Simulation summary

We ran hybrid DFT (HSE06) on AlYO3 (space group R32, no. 155) and found that its calculated energy band gap is 5.9 eV. We ran DFT (PBEsol) on Zn3SeTe2 (space group Imm2, no. 44) and found that its calculated energy band gap is 1.0 eV. We ran DFT (PBE) on HfMoSi2C4 (space group P3m1) (-2% biaxial strain in the (0001) plane) and found that its calculated energy band gap is 0.0 eV. We ran DFT (LDA) on In2AlB3N6 (space group P-6) and found that its calculated energy band gap is 2.0 eV. When HfSSe (space group P3m1) is calculated with rev-vdW-DF2, the calculated energy band gap is 0.7 eV. When Pb2OF5 (space group C2/m) (on the lattice of Sn2OF5) is calculated with hybrid DFT (HSE06), the calculated energy band gap is 1.8 eV. We ran HSE06@PBE on a freestanding sheet of Mo3WO12 (+2% in-plane biaxial strain) and found that its calculated energy band gap is 3.5 eV. When Au2Sc2O3Se3 (space group C2, no. 5) (under uniaxial strain of -1% in the [100] direction) is calculated with DFT (PBEsol) (remark: doubtful: the gap is so narrow that the bands may be crossed or inverted), the calculated energy band gap is 0.1 eV.